crystal, space group, system, theory, remark, result
alpha-tin monoxide, P4/nmm, "complex formed by interstitial hydrogen and interstitial hydrogen (H_i–H_i), charge +2, C1 symmetry, local vibrational mode: the highest of 6, mainly a stretch of O-H", r2SCAN, the structure may be metastable in r2SCAN, isotope shift of the harmonic frequency on replacing both H atoms of the defect with D -919.4 cm⁻¹; harmonic isotopic frequency ratio ω_H/ωD (D substituted at both H sites of the defect) 1.373; ¹⁶O → ¹⁸O isotope shift of the harmonic frequency for an O atom 0.98 Å from the defect H atom -11.3 cm⁻¹
SiO2 on Si0.75Ge0.25(110) pseudomorphic to Si, -, O atom (bonded to 2 Si at 1.62 to 1.65 Å with an angle of 146°; 3.3 Å from the defect's centre; 0.7 Å into the amorphous SiO2 from the interface) at a Si dangling bond (backed by two Si and one Ge) with added F (charge 0; 0.3 Å into the Si0.75Ge0.25 from the interface) in a stack, HSE06 ΔSCF, atoms' shifts narrowly missed their lab check; one small model of the interface, ΔBE(O 1s) vs. the interior mean of defect-free amorphous SiO2 -1.01 eV
Si(100)-(2×1)-H phase with all dimers doubly occupied as H–Si–Si–H, -, "band of the umbrella of CH3 bonded to C (mixed with the wag of CH2 bonded to C and N; 7 modes per cell) at the reacting site after the step Si-H* + Hf(NEt2)4 → Si-Hf(NEt2)3* + HNEt2, in-plane cell area of 1.2 nm²", r²SCAN+rVV10, not checked against measurements; the product may have lower forms, per-cell infrared absorption intensity for light polarized normal to the surface 9.4 km/mol
surface reaction TaBr5* → TaBr4* + Br* on aluminum-terminated Al3Ta(110) precovered with 5.0 C2H5/nm², -, in-plane cell area 1.4 nm², optB88-vdW//rev-vdW-DF2, "the same calculation in rev-vdW-DF2 missed its lab check on clean surfaces' barriers; the layer rearranges into a higher form than its reference, and a lower one may exist; it binds differently on the clean surface", ΔETS relative to the clean surface (gas-phase reference for both) 2.17 eV
gaseous Si(nPr)Cl3, -, name: trichloro(propyl)silane, binary-encounter-Bethe (BEB) theory on G0W0 levels//ωB97X-D3(BJ), not checked against measurements, peak position of the electron-impact ionization cross section 70 eV
ordered Hf0.5Zr0.5O2, Pc, "hafnium-site rhodium (RhHf), polar orthorhombic phase, Hf and Zr in alternate (001) planes, charge 0, spin 1/2, about C1 symmetry, nucleus: Zr with 7 O at 2.06 to 2.29 Å, 3.62 Å from the atom with the most spin", r²SCAN on HSE06 geometries, hardly checked against measurements for such a metal; the isotropic part lacks core polarization; in a test radical the isotropic part was over 25% off the all-electron value, axial hyperfine parameter b of ⁹¹Zr (defined by A∥ = a + 2b) -2.57 MHz
ruthenium (Ru), P63/mmc, "random distribution of Ag on the Ru sublattice, defect-to-lattice-site ratio 12.0:100, frozen ions, orientationally averaged", PBEsol + Kubo-Greenwood, -, ρ0 49.0 micro-ohm cm; ratio of residual resistivity ρ0 to defect content 4.1 μΩ cm per % of sites
low-density a-InGaZnO4 model with ρ = 4.75 g·cm⁻³, -, "interstitial H (charge 0; as a hydroxyl; nearest metals Ga at 2.4 Å, Zn at 2.6 Å, In at 2.7 Å, Ga at 3.2 Å and Zn at 3.2 Å)", r2SCAN, not checked against measurements; a learned potential made the glass; it may ionize in a larger cell, "standard deviation of the full EPR spectrum due to In, Ga and H hyperfine splittings 601.5 mT; standard deviation of the full EPR spectrum due to In, Ga and H hyperfine splittings excluding the largest-contributing nucleus 36.0 mT; spin participation ratio (as a fraction of a cell of about 170 atoms) 0.025"
amorphous In-Ga-Zn oxide (In:Ga:Zn = 10:1:1), -, "O atom (neighbours In at 2.08 Å (which has 5 O), In at 2.18 Å (5 O), In at 2.25 Å (4 O), In at 2.37 Å (5 O); 2.96 Å from the defect) at an O vacancy holding one H (charge +1; as H on metal; the missing O was bonded to 2 In and 1 Ga; nearest metals In at 1.8 Å, In at 2.2 Å, Ga at 2.8 Å, In at 3.2 Å and In at 3.6 Å)", LAK on r²SCAN geometries, such values missed their lab check; a learned potential made the glass, ¹⁷O quadrupole coupling constant (C_Q) 1.95 MHz; EFG asymmetry parameter η 0.38
fluorine-doped 2H-WSe2 (P63/mmc) at a doping concentration of 2.0×10²¹ cm⁻³ (6.25% of Se sites), -, "bulk layered crystal, periodic neutral dopants, undoped r2SCAN+rVV10 lattice, site symmetry m, no SOC", TASK on r²SCAN+rVV10 geometries, "not checked against measurements; another form is close in energy, and other methods may prefer it; other states lie between the host-like edges", "computed bandgap shift upon doping, measured between the host-like band edges 0.080 eV"
amorphous oxide of Ga and Zn in the atomic ratio 2:1, -, "Zn atom (neighbours O at 1.85, 1.90 and 1.95 Å; nearest metal Ga at 2.85 Å; 2.48 Å from the defect) at an O vacancy (charge +2; the missing O was bonded to 2 Ga and 1 Zn; nearest metals Ga at 1.9 Å, Ga at 2.1 Å, Zn at 2.5 Å, Ga at 3.4 Å and Ga at 3.5 Å)", r²SCAN ΔSCF, "not checked against measurements; a learned potential made the glass; without the cell's charged background, about 0.2 eV higher per unit of positive charge", "EB(Zn 2p) − ⟨EB(Zn 2p, defect-free film)⟩ 0.77 eV"
clean GaAs(111)A-2×2, -, "neutral B atom on Ga's site, 1.66 nm² cell", ωB97M-V//r²SCAN+rVV10, r2SCAN+rVV10 missed its lab check, surface-layer segregation energy relative to the fifth atomic layer (negative if favorable) 0.00 eV; relative energy of the impurity in the third vs. the fifth atomic layer (negative if the third is more stable) -0.12 eV
decomposition of surface-bound CH3CHCH2 to surface-bound CH2CHCH2 and H on Si-terminated PtSi(011) (b < a < c) bearing an Pt precoverage of 12.7 per nm², -, in-plane cell area 1.58 nm², rev-vdW-DF2, this method missed its lab check on clean surfaces' barriers; the surface itself rearranges; the layer rearranges into a lower form than its reference; the layer has a lower arrangement that the search missed; counts from the reactant's rearranged layer; the layer is metastable, activation barrier relative to the adsorbed reactant 0.71 eV
CH2C* → CHC* + H* step on the (101) face of Al/Cu-terminated θ-CuAl2, -, -, rev-vdW-DF2, -, "length of the breaking C-H bond in the transition state 1.78 Å; absolute value of the transition-state imaginary frequency, frozen slab 818 cm⁻¹; net Bader charge of the adsorbate at the transition state -2.77 e; E_ZPE(TS) − E_ZPE(IS) -0.19 eV"
"hydroxylated monoclinic HfO2(-111) surface (2.3 terminal OH/nm², 2.3 bridging OH/nm²)", -, "surface Hf atom (bonded to 6 O, and to O of the adsorbate; 1.8 Å below the adsorbate-free surface's top heavy atom) beside the adsorbed product of the step O-H* + O-Ti(OiPr)3* → (O)2Ti(OiPr)2* + iPrOH (earlier: Ti(OiPr)4 binds at O-H and loses OiPr as iPrOH), θ = 0.76 nm⁻²", r²SCAN on r²SCAN+rVV10 geometries, the product may have lower forms, "Bader effective charge of hafnium in the ground state 2.67 e; net Bader charge of the core-ionized hafnium atom, core-hole charge included 2.80 e"
the reaction Si3H8* → SiH3SiHSiH3* + H* on Co/Si-terminated CoSi(100) precovered with 1.3 iPr-amd per nm², -, "1.56 nm² cell, iPr-amd: N,N'-diisopropylacetamidinate", RPBE//rev-vdW-DF2, -, "reverse Ea relative to isolated adsorbed products 0.07 eV; apparent activation barrier, referenced to the gas-phase reactant -0.80 eV"
clean TiC(100) surface with an adsorbed Mn_3 cluster, -, no chemical reaction with the support, r²SCAN+rVV10, this method missed its lab check, flat-lying to heaped or upright conversion energy 1.01 eV
the gas-phase oxidative addition Rh(hfac)(CO)2 + HI → RhH(hfac)I(CO)2, -, hfac: hexafluoroacetylacetonate, PW6B95-D3(BJ)//ωB97X-D3(BJ), the same calculation in ωB97M-V missed its lab check on transition metals' reaction enthalpies, heat of reaction ΔH at 298 K -9.5 kJ/mol
gaseous InH2(NEtMe), -, name: (ethylmethylamido)dihydridoindium, G0W0@ωB97X-D3(BJ)//ωB97X-D3(BJ), not checked against measurements, "ionisation energy of occupied level 14, counted from the highest, degenerate levels grouped 23.8 eV; ionisation energy of occupied level 15, counted from the highest, degenerate levels grouped 24.2 eV; ionisation energy of occupied level 16, counted from the highest, degenerate levels grouped 24.3 eV; ionisation energy of occupied level 17, counted from the highest, degenerate levels grouped 27.2 eV"
"Al(100) surface carrying 6.3 adsorbed nitrogen atoms per nm², with no termination before adsorption", -, "reaction NH3(g) → N(surface) + 3/2 H2(g), surface area of 1.27 nm² per cell", r²SCAN+rVV10, "this method missed its lab check; a rebuilt layer, which a real surface needn't reach", ΔEr averaged over coverage from 0 to this value -0.97 eV
gas-phase ligand-exchange reaction AlH(CH3)Cl + SiH4 → AlH2Cl + SiH3CH3, -, -, ωB97M-V//ωB97X-D3(BJ), -, Eckart transmission coefficient for the highest-energy transition state at 100 °C 1.1; Eckart transmission coefficient for the highest-energy transition state at 200 °C 1.1; Eckart transmission coefficient for the highest-energy transition state at 300 °C 1; Eckart transmission coefficient for the highest-energy transition state at 400 °C 1
wurtzite zinc oxide, P63mc, "zinc-site arsenic (AsZn), μ_tot(q = +2) = 1 μB, μ_tot(q = +1) = 0 μB", DD-r²SCAN + one-dimensional multiphonon theory with HSE06 coupling, "one charge is never the lowest (negative U); one vibration describes it poorly; near or past the s-wave limit, so it only shows fast capture; such values missed their lab check badly, and real capture can be far faster", "direct multiphonon electron capture cross-section at 300 K, charge state +2 2.4e-12 cm²"
amorphous In2O3, -, "reaction In-O + H2S → In-SH + H-O of one molecule with one In-O bond, at one 2.14 Å bond picked as typical, with the attacked In bonded to 6 O, and the leaving O to 3 In at angles of 100° and 118° to the bond", rev-vdW-DF2 on r²SCAN+rVV10 geometries, the same calculation in r2SCAN+rVV10 missed its lab check on reaction energies; a learned potential made the glass; other bonds change too; the search is unsure in glasses with a metal; the molecule falls apart with no barrier; the attacked bond doesn't fully break, reaction energy relative to the gas-phase molecule and the pristine glass (negative = exothermic) 2.76 eV
unsupported 6-cation-layer HfO2 (001) slab cleaved from the monoclinic P21/c phase, -, "2×1 cell, bare, 2 Lu on Hf sites and 1 O vacancy per 53 Å² cell, dopants in the middle layers", r²SCAN+rVV10, not checked against measurements, average effective coordination number of Lu 6.3; average Lu bond length 2.203 Å; avg. Lu partial charge (Bader) 2.12 e; d_min(Lu–Lu) 4.42 Å; nearest oxygen vacancy–lutetium distance 2.14 Å; average change in the vectors between bonded atoms far from any dopant 0.05 Å
"silanol-terminated SiO2(101) in the α-cristobalite structure, αOH = 4.9 OH/nm² (single silanols only)", -, "reaction O-V(C5H5)* + H2O → O-V(OH)* + CpH (co-reactant's ligand exchange; following O-H* + VCp2 → O-V(C5H5)* + CpH; the grafted V is bonded to one O and one OH of the surface), A = 1.63 nm² per surface cell", transition-state theory on RPBE//r²SCAN+rVV10, r2SCAN+rVV10 missed its lab check on barriers; a lower path may exist, "log rate (base 10, s⁻¹ per free site) with the gas at 1 Torr as the initial state, at 100 °C -9.9; log rate (base 10, s⁻¹ per free site) with the gas at 1 Torr as the initial state, at 200 °C -7.5; log rate (base 10, s⁻¹ per free site) with the gas at 1 Torr as the initial state, at 300 °C -6.0; log rate (base 10, s⁻¹ per free site) with the gas at 1 Torr as the initial state, at 400 °C -4.9; common logarithm of the rate constant in s⁻¹ for the adsorbed reactant to cross the barrier at 100 °C -2.8; common logarithm of the rate constant in s⁻¹ for the adsorbed reactant to cross the barrier at 200 °C 0.3"
reaction Si3H8* → SiH3SiH2* + SiH3* on Si-terminated tetragonal WSi2(112) precovered with 4.0 N(CH3)2 per nm², -, in-plane cell area 1.24 nm², rev-vdW-DF2, this method missed its lab check on clean surfaces' barriers, "activation barrier relative to the adsorbed reactant 1.75 eV; reverse Ea relative to isolated adsorbed products 2.35 eV; apparent activation barrier, referenced to the gas-phase reactant 1.32 eV; ΔETS relative to the clean surface (gas-phase reference for both) 1.36 eV"
SiO2 on polar-face GaN, -, O atom (bonded to 1 Si at 1.62 Å and 1 Ga at 1.82 Å with an angle of 125°; 2.7 Å from the defect's centre; 1.0 Å into the amorphous SiO2 from the interface at the Ga face (0001) of GaN) at an O vacancy (charge 0; 0.7 Å into the amorphous SiO2 from the interface at the Ga face (0001) of GaN) in a stack, r²SCAN ΔSCF on HSE06 geometries, atoms' shifts narrowly missed their lab check; one small model of the interface, XPS binding-energy shift of O 1s from the same atom's defect-free value -0.29 eV
4H-silicon carbide, -, "carbon-site tungsten (WC), 4H polytype, hexagonal C site, charge state +2, W relaxed off-center, resembling a vacancy-interstitial pair, free-carrier scattering neglected, defect concentration 1×10²⁰ cm⁻³, RTA at 300 K", PBEsol (partly with r²SCAN force constants) + T-matrix and Boltzmann transport, "the same calculation in r2SCAN missed its lab check on dopants that give free carriers; the defect's scattering is probably a little low; from a small supercell, whose images affect the defect strongly", frequency at which the cumulative κL reaches 50% of its total 2.6 THz; Λph at 50% cumulative κph 130 nm
amorphous oxide of Ga and Zn in the atomic ratio 1:1, -, "Ga atom (bonded to 4 O; 3.93 Å from the defect) at interstitial H (charge -1; as H on metal; nearest metals Zn at 1.7 Å, Ga at 1.8 Å, Zn at 3.1 Å, Zn at 3.2 Å and Ga at 3.2 Å)", HSE06 on r²SCAN geometries, such values missed their lab check; a learned potential made the glass; usually not the lowest form at this charge, NQCC C_Q for Ga-71 24.3 MHz
non-crystalline La2Hf2O7, -, "reaction La-O + NH3 → La-NH2 + H-O of one molecule with one La-O bond, a single bond of length 2.43 Å selected for low TS energy, target La bound to 5 O, departing O bound to 1 Hf plus 2 La at 118° and 129° from the bond", PBE0-D3(BJ) on r²SCAN+rVV10 geometries, a learned potential made the glass, computed zone-centre energy gap of the cell prior to the molecule's arrival 6.05 eV; computed Γ-point band gap of the supercell in the pre-reaction complex 6.04 eV
non-crystalline Hf2Si2O5N2, -, "one triplet O2 molecule, at one cell's bottleneck, in a ring of 6 Si, 4 N and 2 O atoms, centred 2.14 Å from the nearest atom of the undisturbed glass, closest contact O to O 2.30 Å, at the transition state", r²SCAN+rVV10, "a learned potential made the glass; the search can miss sites where the gas takes an electron or reacts; for the intact gas, which may also react with the glass", highest harmonic vibrational wavenumber of the guest in the rigid glass 1560 cm⁻¹; harmonic wavenumber ν̃ of the 2nd highest guest mode in a rigid glass matrix 330 cm⁻¹; 3rd highest harmonic frequency of the guest (host atoms fixed) 320 cm⁻¹; 4th highest guest harmonic frequency in the frozen-host approximation 290 cm⁻¹; 5th highest guest harmonic frequency in the frozen-host approximation 160 cm⁻¹
Si dangling bond with mixed Ge/O/Si backbonding near the interface of a HfO2/SiO2 stack on Si0.5Ge0.5(001) pseudomorphic to Si, -, "0.7 Å into the Si0.5Ge0.5 from interface 1, the upper (001) face of Si0.5Ge0.5 against SiO2, total charge 0, reaction: among the atoms of Si• + H2S, a step that breaks Ge-Si, Hf-S and S-H and forms Si-H and Si-S", RPBE, one path at one site in one model; not checked against measurements, "reaction energy, ΔE -0.06 eV"